Simulation summary

r2SCAN meta-GGA predicts that an O atom (bonded to 1 In and 2 Ga; 2.71 Å from the defect) at an O vacancy (charge 0; the missing O was bonded to 2 In, 1 Ga and 1 Zn; nearest metals In at 1.8 Å, Zn at 1.9 Å, In at 2.3 Å, Zn at 3.2 Å and Ga at 3.2 Å) in amorphous In-Ga-Zn-O (In:Ga:Zn = 1:3:2) (remark: such values missed their lab check; a learned potential made the glass; includes a lasting rearrangement of the glass) has a quadrupole coupling C_Q of ¹⁷O of 4.47 MHz and a field-gradient asymmetry η of 0.10.

HSE06 hybrid DFT gives Co at the Si position (CoSi) in 3C-silicon carbide (net spin 1 μB at charge 0 and 2 μB at charge -1, in a metastable form at charge -1) (remark: from an extrapolated curve; such barriers missed their lab check, and real ones can be far lower) a classical capture barrier from the configuration-coordinate curves (electron capture at charge 0) of 0.18 eV and a classical capture barrier from the configuration-coordinate curves (hole capture at charge -1) of 1.06 eV.

r2SCAN+rVV10 predicts that the ligand transfer F* + HCl → Cl* + HF, which hands Cl to a top Hf atom (originally bonded to 6 F) on amorphous-phase HfOF2 (1.39 nm² cell) (remark: one site of one small amorphous model) has a Bader charge of the reacting F atom at the transition state of -0.69 e, a Bader charge of the reacting Hf atom at the transition state of 2.89 e, a Bader charge of the reacting H atom at the transition state of 0.55 e and a Bader charge of the reacting Cl atom at the transition state of -0.52 e.

rev-vdW-DF2 predicts that the reaction SiH3Cl* → SiH3* + Cl* on Si-terminated MnP-type RhSi(011) (axes b < a < c) precovered with 8.8 Cl per nm² (1.58 nm² cell) (remark: this method missed its lab check on clean surfaces' barriers; it binds differently on the clean surface; the clean surface's value is doubtful) has an energy of the transition state less that on the clean surface, both relative to the gas of 1.83 eV.